First-principles data

| Crystal | Case | Theory | Remark | Result |
|---|---|---|---|---|
| Ge-substituted Hf$_{0.5}$Zr$_{0.5}$O$_{2}$ with the tetragonal P42/nmc structure and an Ge cation fraction of 6.25% | epitaxially strained to the (001) plane of the polar phase at -2% biaxial strain, in its own lowest-energy orientation, single Hf$_{15}$Zr$_{15}$Ge$_{2}$O$_{64}$ SQS | PBEsol | not checked against measurements | direction-averaged optical permittivity 5.34 |
| InGaZnO$_{4}$ (amorphous, low density, 4.75 g/cm³) | Ga atom (bonded to 4 O; 3.96 Å from the defect) at an O vacancy holding two H (charge +2; as one H on metal and a hydroxyl; the missing O was bonded to 2 In and 1 Zn; nearest metals In at 2.0 Å, Zn at 2.5 Å, Zn at 2.8 Å, Zn at 3.7 Å and Ga at 4.0 Å) | LAK on r2SCAN geometries | such values missed their lab check; a learned potential made the glass; includes a lasting rearrangement of the glass; the sign means little, as η is near 1 | ⁷¹Ga quadrupolar coupling constant C_Q 21.8 MHz |
| dried amorphous SiO$_{2}$ substrate with exposed, strained silicon sites and 1.4 × 10¹⁴ free OH groups per cm² | surface Si atom (bonded to 3 O, and to N of the adsorbate; 1.3 Å below the adsorbate-free surface's top heavy atom; one of 3 alike) beside reacted Hf(NEtMe)4 (split into C6H16HfN2 (on O and Si) and 2 × C3H8N (on Si)), coverage = 0.69/nm2 | r2SCAN+rVV10 | one small patch, and a learned potential made the glass; the surface is metastable, as it has a lower form; other products may be lower | minimum Si–O bond length 1.61 Å; longest Si–O bond length 1.65 Å; surface–adsorbate Si–N bond length 1.70 Å |
| an O vacancy near the interface of amorphous HfO2 on amorphous In2O3 | 1.3 Å into the amorphous In2O3 from interface 1, total charge +2, reaction: H in the O vacancy + H on a nearby anion → the vacancy + H2 | HSE06 | one path at one site in one model; not checked against measurements | reverse activation energy 0.26 eV |
| (21$\bar{3}$2) twin boundary in AlB$_{2}$-type TiB$_{2}$ | - | PBEsol | not checked against measurements | work of separation 4.49 J m-2 |
| solid Sn(C6H10NS2)2(C4H9)2 (C6H10NS2 has SMILES S=C([S-])N1CCCCC1, C4H9 has SMILES [CH2-]CCC) | molecular crystal, sp. gr. C2/c, Z(primitive) = 2 | PBE0-D4//rev-vdW-DF2 | the same calculation in rev-vdW-DF2 missed its lab check on differences between like compounds | E$_{sub}$ (no ZPE or thermal corrections) 163.8 kJ/mol; heat of sublimation at 298 K (approximated as static energy − 2RT) 158.9 kJ/mol; D4 dispersion contribution to the static sublimation energy 161.3 kJ/mol |
| reactant complex of the gas-phase oxidative addition Ir(acac)(CO) + HI → IrH(acac)I(CO) | singlet; acac: acetylacetonate | r2SCAN-D4//ωB97X-D3(BJ) | not checked against measurements | enthalpy at 298 K with respect to the infinitely separated reactants -125.1 kJ/mol |
| a single Ru adatom on two layers of pseudomorphic Ni on Co(0001) | - | r2SCAN+rVV10 | not checked against measurements; the added element's arrangement is assumed | hopping diffusion barrier E$_{hop}$ along the lowest-barrier direction 0.082 eV |